First-principles data

dissociation of adsorbed CH3CH2CH3 into CH3CH2CH2* and H* on Si-terminated NiSi2(111) was studied in rev-vdW-DF2 (remark: not checked against measurements), where its reaction energy (each species adsorbed separately) equals -0.38 eV.

Within rev-vdW-DF2//r²SCAN+rVV10, the reaction Ru(tmm)(CO)3 → Ru(tmm)(CO)2* + CO* (Ru(tmm)(CO)3 = tricarbonyl(trimethylenemethane)ruthenium) at a full inhibitor layer of aniline (bound by aniline → C6H6N* + ½ H2; 4.5 per nm²), less one molecule per cell, on TiN(100) (clean surface) (1.78 nm² cell) (remark: not checked against measurements) is found to have a reaction energy (from the separated reactants to the adsorbed products) of 0.39 eV.

Within r²SCAN+rVV10, the reaction O-Mo(NtBu)2(NMe2)* + O → O-Mo(NtBu)2(NMeCH2)* + OH (hydrogen abstraction by a radical; following O-H* + Mo(NtBu)2(NMe2)2 → O-Mo(NtBu)2(NMe2)* + HNMe2; the grafted Mo is bonded to one O of the surface) on α-cristobalite SiO2(101) with 4.9 single silanols per nm² (1.63 nm² cell) (remark: not checked against measurements) is found to have a reaction energy (from the separated reactants to the separated products) of -0.76 eV and a reaction energy (from the separated reactants to the separated products, at the best site found) of -0.86 eV.

Within rev-vdW-DF2, the reaction Ni(CH2CHCH)(Cp)* → Ni(Cp)* + CH2CHCH* on Ni/Si-terminated NiSi(111) (remark: this method puts whole depositions too far uphill) is found to have a reaction energy (each species adsorbed separately) of -0.68 eV.

Within r²SCAN on r²SCAN+rVV10 geometries, the reaction Si-O + HF → Si-F + H-O of one molecule with one Si-O bond in Zn2SiO4 in the amorphous state (at one 1.6 Å bond picked for a low transition state, with the attacked Si bonded to 4 O, and the leaving O to 1 Si and 1 Zn at an angle of 109° to the bond) (remark: the same calculation in r2SCAN+rVV10 missed its lab check on reaction energies; a learned potential made the glass; other bonds change too; the search is unsure in glasses with a metal) is found to have a reaction energy (from the free gas and the empty glass, negative if favourable) of -0.90 eV.

the reaction Mo((CH3)3CN)2(N(CH3)2)2* + H* → Mo((CH3)3CN)2(N(CH3)2)* + HN(CH3)2* on Si-terminated tetragonal MoSi2(112) was studied in r²SCAN+rVV10//rev-vdW-DF2 (remark: this method puts whole depositions too far uphill), where its reaction energy (each species adsorbed separately) equals -1.21 eV.

Within optB88-vdW//rev-vdW-DF2, C2H5_ad → C2H4_ad + H_ad on the (010) facet of ScSi terminated by both Sc and Si (axis lengths c < a < b) (remark: not checked against measurements) is found to have a reaction energy (each species adsorbed separately) of 0.36 eV.

Within optB88-vdW//rev-vdW-DF2, the dissociation step CCHCHC(ad) → CHCHC(ad) + C(ad) on a C54-TiSi2(131) slab terminated by Si and Ti atoms (lattice constants a < b < c) (remark: not checked against measurements; the surface itself rearranges) is found to have a reaction energy (each species adsorbed separately) of 0.39 eV.